Computed values

We ran r2SCAN on the Zr-Li pair (ZrGa–LiGa) in monoclinic gallium oxide (energetically preferred configuration in each charge state) (remark: not checked against measurements) and found that its relaxation volume in charge state 0 is 8.2 Å3.
When a Zn atom (bonded to 4 O at 1.92 to 2.02 Å) in amorphous Ga-Zn oxide (Ga:Zn = 1:5) (defect-free, quenched sample 7) is calculated with r²SCAN with semicore states (remark: such values missed their lab check; a learned potential made the glass), the ⁶⁷Zn NMR quadrupolar coupling parameter C_Q is 27.1 MHz.
When Mg on Sc's site next to Mg on Sc's site in cubic Sc2O3 (Ia-3) (in its lowest form at each charge) is calculated with HSE06 (remark: the pair may not be bound; not checked against measurements), the defect relaxation volume in charge state -2 at E<sub>F</sub> = E<sub>VBM</sub> is -0.4 Å3, the relaxation volume ΔV<sub>rel</sub> of the -2 charge state, Fermi energy at the conduction band edge is -3.0 Å3, the biaxial strain coefficient of the defect formation energy ((001) plane, tensile positive), lowest value over all orientations, charge state -2, Fermi energy at the valence-band edge is 2 meV/%, the largest (most positive) strain derivative of the formation energy among defect orientations, (001) biaxial tension, charge state -2, Fermi level at the valence band maximum is 10 meV/%, the lowest slope of formation energy vs. tensile strain among defect orientations, uniaxial stress along [110], charge -2, Fermi level at the valence band maximum is -5 meV/% and the formation energy change per unit tensile strain under [110] uniaxial stress, highest value over orientations, q = -2, E<sub>F</sub> at the valence band maximum is 11 meV/%.
We ran r²SCAN+rVV10 on the band of the bend of OH bonded to two Hf (the highest in wavenumber of 3 such; 3 modes per cell) at the reacting site before the step O-H* + MoO2Cl2 → O-MoO2Cl* + HCl on hydroxylated m-HfO<sub>2</sub>(001) with 7.6 bridging OH/nm² (1.1 nm² supercell) (remark: not checked against measurements) and found that its surface-normal component of the infrared intensity per cell is 2.5 km/mol.
We ran r²SCAN+rVV10 on a free-standing wurtzite (P6_3mc) ZnO(10-10) slab with 6 cation layers (2×1 cell, bare, doped with 2 N for O and 1 O vacancy per 34 Å² cell, dopants in the middle layers) (remark: not checked against measurements) and found that its layer-resolved mean bond-vector change on doping, cation layer 1 from either surface, face-averaged is 0.02 Å, its layer-resolved mean bond-vector change on doping, cation layer 2 from either surface, face-averaged is 0.04 Å and its layer-resolved mean bond-vector change on doping, cation layer 3 from either surface, face-averaged is 0.55 Å.
When the P-P pair (PSi–PSi) in zircon-type ZrSiO<sub>4</sub> (charge +1, spin 1/2, about Cs symmetry, nucleus: Zr with 8 O at 2.18 to 2.37 Å, with the most spin) is calculated with HSE06 (remark: this charge is never the stable one), the Voronoi spin population of the atom is 0.725 electrons, the l = 0 projected spin population in the atom's PAW sphere is 0.065 electrons, the spin-up minus spin-down p occupation in the atom's PAW sphere is -0.003 electrons and the d-projected spin magnetization within the atom's PAW sphere is 0.578 electrons.
When an isolated Bi adatom at the B-type step (triangular microfacet) on Al(111) is calculated with transition-state theory on RPBE with r²SCAN+rVV10's prefactor (remark: the same calculation in r2SCAN+rVV10 missed its lab check on barriers), the single-path hop rate of a step-attached adatom along the step foot at 25 °C is 4100 s⁻¹, the single-path hop rate of a step-attached adatom along the step foot at 100 °C is 200000 s⁻¹, the single-path hop rate of a step-attached adatom along the step foot at 250 °C is 1.6e+07 s⁻¹ and the single-path hop rate of a step-attached adatom along the step foot at 400 °C is 1.9e+08 s⁻¹.
We ran r2SCAN on an O atom (neighbours Ga at 1.80 Å (which has 4 O), Zn at 1.90 Å (4 O), Zn at 1.98 Å (4 O); 3.23 Å from the defect) at an O vacancy holding one H (charge +1; as H on metal; the missing O was bonded to 2 Ga and 1 Zn; nearest metals Ga at 2.1 Å, Zn at 2.3 Å, Ga at 2.4 Å, Ga at 3.0 Å and Zn at 3.2 Å) in amorphous oxide of Ga and Zn in the atomic ratio 1:2 (remark: such values missed their lab check; a learned potential made the glass; includes a lasting rearrangement of the glass) and found that its ¹⁷O quadrupolar coupling constant C_Q is 3.43 MHz and its electric-field-gradient (EFG) asymmetry η is 0.55.
When ring fragment cyclo[CCCHCHCHCH] adsorbed on the Si-terminated Mo<sub>5</sub>Si<sub>3</sub>(110) facet is calculated with RPBE//rev-vdW-DF2 (remark: the same calculation in rev-vdW-DF2 missed its lab check), the formation energy referenced to gas-phase CH<sub>4</sub> and H<sub>2</sub> is 7.64 eV.
When Cl on C's site in 4H-SiC (P63mc) (4H polytype, hexagonal (h) C site, charge -1, no free-carrier scattering, 1e20 defects/cm³) is calculated with PBEsol (partly with r²SCAN force constants) + T-matrix and Boltzmann transport (remark: the same calculation in r2SCAN missed its lab check on dopants that give free carriers; the defect's scattering is probably a little low; from a small supercell, whose images affect the defect strongly), the average phonon-defect scattering rate at 2 THz is 0.30 ns⁻¹, the average phonon-defect scattering rate at 3 THz is 2.1 ns⁻¹, the average phonon-defect scattering rate at 4 THz is 12 ns⁻¹, the average phonon-defect scattering rate at 6 THz is 230 ns⁻¹, the average phonon-defect scattering rate at 8 THz is 170 ns⁻¹ and the average phonon-defect scattering rate at 12 THz is 120 ns⁻¹.
We ran B2GP-PLYP-D3(BJ)//ωB97X-D3(BJ) on the gas-phase dissociative electron attachment e⁻ + Zr(OMe)4(OMe2) → Zr(OMe)3(OMe2)⁻ (as loosely held pieces) + OCH3 (remark: not checked against measurements) and found that its thermochemical threshold E<sub>th</sub>(0 K) is 4.91 eV.
When an Ag substitutional on Ga (AgGa) in wurtzite gallium nitride (P6<sub>3</sub>mc) (charge -1, spin 1/2, about C3v symmetry, nucleus: Ga with 4 N at 1.88 to 1.96 Å, 3.87 Å from the atom with the most spin, mean of 6 alike) is calculated with r²SCAN on HSE06 geometries, the ⁶⁹Ga quadrupolar coupling constant C<sub>Q</sub> is -17.7 MHz and the Voronoi spin population of the atom is -0.001 electrons.
We ran r²SCAN + T-matrix and Boltzmann transport on Cr in an interstitial position (Cr<sub>i</sub>) in diamond-cubic germanium (Fd-3m) (defect charge +1, spin moment 5 μ<sub>B</sub>, phonon-electron scattering not included) (remark: this method missed its lab check on dopants that give free carriers; leaves out scattering by the defect's spin or reorientation) and found that its concentration of defects at which the phonon thermal conductivity at 300 K falls by 10% is 1.1e+19 cm^-3 and its concentration of defects at which the phonon thermal conductivity at 300 K falls by 50% is 2.3e+20 cm^-3.
When an O atom (bonded to 1 O at 1.45 Å and 3 Hf at 2.19 to 2.27 Å; bonded to the added O; 3.0 Å into the amorphous HfO2 from the interface) at interstitial O (charge 0; 3.4 Å into the amorphous HfO2 from the interface) in a stack of bilayer of a-HfO<sub>2</sub> on top of a-SiO<sub>2</sub> is calculated with PBEsol ΔSCF on HSE06 geometries (remark: atoms' shifts narrowly missed their lab check; one small model of the interface), the XPS binding-energy shift of O 1s from the same atom's defect-free value is 3.08 eV, the initial-state part of the defect-induced O 1s BE shift (same atom, with vs. without the defect) is 2.81 eV and the O 1s chemical shift due to final-state effects, relative to the same atom in the defect-free system is 0.27 eV.
We ran LDA on polar Pca2₁ HfO<sub>2</sub> containing Sc on 12.5% of cation sites together with compensating O-site vacancies on 3.12% of O sites (biaxially strained (+2%) (001) film, single Hf<sub>28</sub>Sc<sub>4</sub>O<sub>62</sub> SQS, coherent polarization reversal through the tetragonal structure) (remark: not checked against measurements; the tetragonal structure is distorted) and found that its barrier height for polarization switching is 76.6 meV per formula unit, its relative energy of the reversed state (initial state = 0, dopants not redistributed) is 37.9 meV per formula unit and its P<sub>s</sub> = ΔP/2 along the c axis is 46.9 μC cm⁻².
We ran PBEsol on r²SCAN geometries on an Au atom dissolved interstitially in amorphous Si<sub>3</sub>N<sub>4</sub> (charge state -1, E<sub>F</sub> at midgap, averaged over the lowest-energy site of each cell) (remark: not checked against measurements; a learned potential made the glass; the guest binds to a flaw of the glass in some cells) and found that its formation energy in the Au-rich limit (bulk Au reference) is 1.93 eV and its incorporation energy relative to an isolated Au atom is -1.80 eV.